Calculated properties

formula; symmetry; case; theory; remark; result
Pb2KBr5; I4/mcm; -; r2SCAN+rVV10; -; "average phonon frequency of the K atoms 84 1/cm; average phonon frequency of the Pb atoms 58 1/cm; average phonon frequency of the Br atoms 90 1/cm"
Sr2CaSnSe4; P2/m; holes; r2SCAN with spin–orbit coupling; -; "thermoelectric power at 600 K and a carrier density of 1e+18 cm⁻³ 625 uV/K; thermoelectric power at 600 K and a carrier density of 1e+19 cm⁻³ 429 uV/K; thermoelectric power at 600 K and a carrier density of 1e+20 cm⁻³ 249 uV/K; thermoelectric power at 600 K and a carrier density of 1e+21 cm⁻³ 117 uV/K"
Au2PdF8; P21/c; -; r²SCAN; without LO-TO splitting; highest-frequency Γ mode without LO–TO splitting 617 1/cm
Ba2Si3O8; P21/c; hole carriers; HSE06 with spin–orbit coupling; The holes are so heavy that they may hop rather than move in bands, which the calculation assumes; "thermoelectric power at 900 K and a carrier density of 1e+18 cm⁻³ 828 uV/K; thermoelectric power at 900 K and a carrier density of 1e+19 cm⁻³ 630 uV/K; thermoelectric power at 900 K and a carrier density of 1e+20 cm⁻³ 431 uV/K; thermoelectric power at 900 K and a carrier density of 1e+21 cm⁻³ 235 uV/K"
Ga2Sr3N4; C2/c; hole carriers; r2SCAN with spin–orbit coupling; -; "thermoelectric power at 600 K and a carrier density of 1e+18 cm⁻³ 647 uV/K; thermoelectric power at 600 K and a carrier density of 1e+19 cm⁻³ 449 uV/K; thermoelectric power at 600 K and a carrier density of 1e+20 cm⁻³ 258 uV/K; thermoelectric power at 600 K and a carrier density of 1e+21 cm⁻³ 107 uV/K"
AgK2P; Cmcm; conduction electrons; HSE06 with spin–orbit coupling; -; "thermoelectric power at 900 K and a carrier density of 1e+18 cm⁻³ -555 uV/K; thermoelectric power at 900 K and a carrier density of 1e+19 cm⁻³ -358 uV/K; thermoelectric power at 900 K and a carrier density of 1e+20 cm⁻³ -180 uV/K; thermoelectric power at 900 K and a carrier density of 1e+21 cm⁻³ -82 uV/K"
K2MoO2(P2O7); C2/c; at 300 K; r²SCAN; -; "cubic force at classical thermal amplitudes (% of harmonic) 14; 100 × τ_4ph⁻¹/τ_total⁻¹ for heat-carrying modes 24; off-diagonal contribution to lattice thermal conductivity in percent 44"
ordered ZrTe0.5S1.5; C2/m; -; HSE06 with spin–orbit coupling; -; "undoped conductivity-to-relaxation-time ratio in the third most conductive principal direction at 300 K 0.00027 ×10¹⁸ per Ω m s; undoped conductivity-to-relaxation-time ratio in the third most conductive principal direction at 600 K 0.021 ×10¹⁸ per Ω m s; undoped conductivity-to-relaxation-time ratio in the third most conductive principal direction at 900 K 0.094 ×10¹⁸ per Ω m s"